DFT results

r2SCAN+SOC predicts that a neutral Y antisite on the Mg site (Y(Mg)) in Mg3Y3PdAuCu (space group P3, No. 143) (relative to the pure elements, supercell of 27 atoms) (remark: doubtful: it includes the strain energy of another functional's geometry) has an energy of formation of 0.5 eV. AM05 predicts that a neutral Sn vacancy in Ca3SnF2 (space group Cmcm) (24-atom cell, from the pure elements) (remark: doubtful: it includes the strain energy of another functional's geometry) has an energy of formation of 3.6 eV. r²SCAN gives a neutral Y-on-Ra antisite in radium yttrium molybdenum oxide (Ra2YMoO6) (space group Fm-3m) (30-site supercell, all Δμ = 0 relative to the elemental phases) (remark: doubtful: the cell's symmetry or starting geometry may have kept it from a lower structure) an energy of formation of 1.6 eV. r²SCAN predicts that a neutral Zn antisite on the Cd site (Zn(Cd)) in MgCdZnSe3 (space group P6_3mc, No. 186) (relative to the pure elements, supercell of 36 atoms) has an energy of formation of -0.2 eV. DFT-LDA predicts that a neutral Ni vacancy in CoNiW2P4 (space group P-3m1) (32-atom cell, from the pure elements) (remark: doubtful: it includes the strain energy of another functional's geometry) has an energy of formation of 1.5 eV. r²SCAN predicts that a neutral W antisite on the Hf site (W(Hf)) in HfWZn4 (space group F-43m, No. 216) (relative to the pure elements, supercell of 24 atoms) has an energy of formation of 1.1 eV. r²SCAN predicts that a neutral Al antisite on the Pt site (Al(Pt)) in Rh2PtAl (space group I-4m2, No. 119) (relative to the pure elements, supercell of 32 atoms) has an energy of formation of -1.1 eV. HSE predicts that neutral H in an interstitial position (H(i)) in double perovskite Cs2NaYCl6 (relative to the pure elements, supercell of 30 atoms) (remark: doubtful: it includes the strain energy of another functional's geometry) has an energy of formation of 2.5 eV.